La2ScRhZn2 in I4/mmm by HSE06 → formation enthalpy -0.47 eV per atom